Q: What does r2SCAN+rVV10 give for C at an interstitial site in Nd3 Sb1 Te2 [Immm] (remark: 4f moments left out)?
A: The binding energy of a single interstitial C atom is -1.99 eV, the V(host + one C atom) − V(host) is 17.3 Å^3 and the net cell magnetic moment change ΔM for one added C atom is 0.00 μB.

Q: What does DFT (r2SCAN) give for Al1 Ti1 Zr1 [P63/mmc]?
A: The density ρ is 4.96 g/cm³, the decomposition energy ΔE_d (compound minus competing phases) is 36 meV/atom, the E_coh per atom is 5.01 eV per atom and the electronic DOS g(E_F) is 0.93 per eV per atom.

Q: What does DFT (r2SCAN) give for Mg17 O27 Ru1 Zn9 [R3m]?
A: The total magnetic moment per atom is 0.00 μB per atom.

Q: What does hybrid DFT (HSE06) give for Ca2 Mg1 P2 [Cmc21]?
A: The computed electronic band gap is 2.13 eV.

Q: What does DFT (r2SCAN) give for the (001) facet of Cu2 Ge1 S1 Te3 Zn1 [Cm]?
A: The γ_surf is 0.39 J/m².

Q: What does HSEsol give for Al4 Cu8 In4 Se1 Te15 [P1]?
A: The formation enthalpy is -0.46 eV per atom.

Task: estimate the DFT (r2SCAN) result for Ni5Pt6Ge [Immm].
Answer: cell volume per atom 13.4 Å3/atom

Q: What does r2SCAN+U give for FePO4·H2O [C2/c]?
A: The cell volume per atom is 9.8 Å3/atom.

Task: estimate the DFT (r2SCAN) result for TiTaN [Pmn21].
Answer: cell volume per atom 12.7 Å3/atom

Task: estimate the r2SCAN+rVV10 result for C3 Y3 Zn1 [Pmma].
Answer: formation enthalpy -0.45 eV per atom

Task: estimate the r2SCAN+rVV10 result for Y3C2 [P-3m1].
Answer: G-modulus 30 GPa and Young's modulus 77 GPa

Q: What does DFT-PBEsol give for Hf6 In1 N3 [P21/m]?
A: The compression modulus is 166 GPa.

Q: What does DFT (r2SCAN) give for the (331) facet of In1 Na1 [Fd-3m]?
A: The work function is 2.92 eV.

Q: What does DFT (r2SCAN) give for the (11-1) facet of Cd5 O6 Zn1 [C2/m]?
A: The γ_surf is 1.05 J/m².

Q: What does the study of a defect (r2SCAN, against HSE06's band edges) give for N at an interstitial site in wurtzite BeO [P63mc]?
A: The defect formation enthalpy at mid-gap E_F under the growth conditions most favourable to the defect is 8.01 eV and the interstitial formation energy at mid-gap (elemental reference) is 6.98 eV.

Task: estimate the DFT (r2SCAN) result for Ag11 Cu1 F72 V12 [C2/m].
Answer: density ρ 3.79 g/cm³, decomposition energy ΔE_d (compound minus competing phases) 15 meV/atom and E_coh per atom 4.16 eV per atom

Q: What does DFT (r2SCAN) give for the neutral N vacancy in Ba1 N2 Zr1 [P4/nmm] (N-rich growth conditions)?
A: The formation enthalpy is 3.23 eV.

Q: What does DFT (r2SCAN) give for the neutral O vacancy in La2 O57 W19 [P-1] (O-rich growth conditions)?
A: The formation enthalpy is 3.72 eV.

Q: What does DFT (r2SCAN) give for the (10-11) facet of Ag1 Al1 S2 [P3m1]?
A: The γ_surf is 0.35 J/m².

Q: What does r2SCAN+rVV10 give for ZnBe3Te4 [R3m]?
A: The density ρ is 5.25 g/cm³, the decomposition energy ΔE_d (compound minus competing phases) is 22 meV/atom and the E_coh per atom is 3.38 eV per atom.

Task: estimate the DFT (r2SCAN) result for Al1 Ta8 [R-3].
Answer: cell volume per atom 17.8 Å3/atom

Task: estimate the hybrid DFT (HSE06) result for In1 K1 S2 [P63/mmc].
Answer: computed direct band gap 3.04 eV and bandgap calculated with spin–orbit coupling (SOC) 2.95 eV

Task: estimate the DFT (r2SCAN) result for a single oxygen impurity atom in C2 Ga1 Zr4 [Cmcm].
Answer: C-site substitutional solution enthalpy of O -5.70 eV, solution energy of O on the C site at saturation 0.09 eV and O_C defect relaxation volume ΔV_rel -2.6 Å^3

Task: estimate the DFT (r2SCAN) result for La5Ru19P12 [P-62m].
Answer: density ρ 8.92 g/cm³, decomposition energy ΔE_d (compound minus competing phases) 4 meV/atom, E_coh per atom 5.89 eV per atom and electronic DOS g(E_F) 0.48 per eV per atom